formula; symmetry; case; theory; remark; result
monoclinic Y₃Cu₂Ga₉; C2/m; substitutional Ge on the Ga site (GeGa) (6-fold site), substitution level 1/18; DFT (r2SCAN); doubtful: the cells may differ in a second way, such as a distortion that only some of them made, so their differences needn't come from the stated change; "a 12.88 Å; lattice parameter b 9.962 Å; lattice constant c 4.136 Å; avg. dopant–NN distance (6 neighbors) 2.702 Å; change in average atomic volume 0.809 %"
Ti10PtSb5; I422; neutral Ti-on-Sb antisite (next to 2 Pt and 8 Ti), 32-atom cell; hybrid DFT (HSE06); -; average DOS within approximately ±0.4 eV of the Fermi level 0.543 states/eV per atom
orthorhombic Ti₄VMo; Amm2; -; hybrid DFT (HSE06); -; average DOS within approximately ±0.4 eV of the Fermi level 0.846 states/eV per atom
tetragonal CaY₂Cu(110) surface; P4/mmm; 4.9 Å thick film; DFT-PBEsol; -; calculated VBM–CBM gap 0.00 eV
tetragonal YNbSi(100) surface; P4/nmm; 13.9 Å thick film; DFT-PBEsol; -; average DOS within approximately ±0.2 eV of the Fermi level 1.058 states/eV per atom
trigonal Sr₂Ni₃(11-20) surface; P-3m1; 8.1 Å thick film; r²SCAN+rVV10; doubtful: it includes the strain energy of another functional's geometry; surface energy 1.10 J/m^2
cubic AuBiAs; P2₁3; -; r²SCAN+rVV10; -; average DOS within approximately ±0.4 eV of the Fermi level 0.410 states/eV per atom
orthorhombic Y₂AgSe; Cmcm; -; optPBE-vdW; -; average DOS within approximately ±0.2 eV of the Fermi level 0.552 states/eV per atom
trigonal W₃VS₇Te; P3m1; -; optPBE-vdW; -; "average DOS within approximately ±0.4 eV of the Fermi level 0.184 states/eV per atom; spin polarization near the Fermi level -28.45 %; largest local spin magnetic moment μ_spin 0.707 μ_B"
monoclinic TiNbI₆; C2/m; -; rev-vdW-DF2; -; net magnetic moment μ 0.02 μB per atom
In2AlAsSb2; Pm; -; PBE0-1/3; -; "calculated largest spacing between adjacent energy levels near the Fermi level 1.649 eV; calculated energy of the lowest unoccupied state relative to the highest occupied state 1.649 eV"
tetragonal ScNiCu; I4mm; substitutional Mn on the Cu site (MnCu), substitution level 1/9; DFT (r2SCAN); -; substitution energy 0.16 eV
orthorhombic Hf₂TaNbGe₂; Immm; substitutional Zr on the Hf site (ZrHf), substitution level 1/10; r²SCAN+SOC; -; average DOS within approximately ±0.4 eV of the Fermi level 0.450 states/eV per atom
trigonal MnS₂O₆F₂ (manganese(II) fluorosulfate); P-3; two-dimensional crystal, thickness 1 layer; mTASK; -; largest local spin magnetic moment μ_spin 4.732 μ_B
monoclinic CsCl₂(010) surface; C2/m; 11.8 Å thick film; DFT-PBEsol; -; conduction band minimum below the vacuum level 3.73 eV
cubic PdNi₄In; F-43m; substitutional Pb on the In site (PbIn), substitution level 1/4; HISS; -; average DOS within approximately ±0.4 eV of the Fermi level 0.555 states/eV per atom
orthorhombic Ge₂Si; Pmm2; -; evGW0@r²SCAN; -; "calculated largest spacing between adjacent energy levels near the Fermi level 0.618 eV; calculated energy of the lowest unoccupied state relative to the highest occupied state 0.618 eV"
tetragonal ZrNbGa; I4/mmm; substitutional Zn on the Ga site (ZnGa), substitution level 1/10; hybrid DFT (HSE06); -; substitution energy 1.30 eV
tetragonal ScNbGe; P4/nmm; -; PET-OMAD-S (machine-learned potential); without LO-TO splitting; ω_max(Γ) 255 cm-1
monoclinic MnSnSe₄; C2/m; -; HSEsol; -; largest local spin magnetic moment μ_spin 3.791 μ_B
PdAuSn6Sb2; C2; (100) surface, 5.8 Å film; r²SCAN+SOC; -; average DOS within approximately ±0.2 eV of the Fermi level 0.437 states/eV per atom
orthorhombic TiCoGe; Pnma; -; DFT (LDA); doubtful: it includes the strain energy of another functional's geometry; enthalpy of formation -0.65 eV atom⁻¹
GaAl3Sb4; P3m1; neutral Sb-on-Ga antisite, 32-atom cell; vdW-DF2; -; calculated energy of the lowest unoccupied state relative to the highest occupied state 0.000 eV
orthorhombic Mg₂Pt₅Sb; Pbam; neutral Mg-site vacancy (VMg), supercell size: 32 atoms, reference: pure elements; DFT (r2SCAN); -; formation energy E_f 2.07 eV
tetragonal iron disilicide(110) surface; -; 5.7 Å thick film; DFT-PBEsol; -; average DOS within approximately ±0.2 eV of the Fermi level 0.857 states/eV per atom
rhombohedral Cd₃Hg₂SeTe₄; R3m; substitutional Cl on the Te site (ClTe) (next to 1 Cd and 3 Hg), substitution level 1/16; hybrid DFT (HSE06); -; "calculated largest spacing between adjacent energy levels near the Fermi level 0.471 eV; calculated energy of the lowest unoccupied state relative to the highest occupied state 0.000 eV"
Ba2Ca3Ag2; C2/m; -; r²SCAN+SOC; -; calculated VBM–CBM gap 0.00 eV
monoclinic CuCdAlS₃(010) surface; Cm; 5.7 Å thick film; DFT-PBEsol; -; conduction band minimum below the vacuum level 4.28 eV
BiAlO3; Pcca; (001) surface, 14.7 Å film; HISS+SOC; -; calculated VBM–CBM gap 3.11 eV
orthorhombic ordered ZnSe₀.₇₅Te₀.₂₅; Amm2; neutral Zn-site vacancy (VZn) (next to 2 Se and 2 Te), supercell size: 32 atoms, reference: pure elements; DFT (r2SCAN); -; formation energy E_f 2.86 eV
Sc6As2P3S; P-1; Zr substituting for Sc (next to 1 As, 3 P and 2 S), 1 in 18; hybrid DFT (HSE06); -; average DOS within approximately ±0.4 eV of the Fermi level 0.189 states/eV per atom
orthorhombic InBiO₄; Cmmm; substitutional Cl on the O site (ClO) (next to 2 Bi and 1 In), substitution level 1/16; hybrid DFT (HSE06); -; "calculated largest spacing between adjacent energy levels near the Fermi level 0.983 eV; calculated energy of the lowest unoccupied state relative to the highest occupied state 0.000 eV"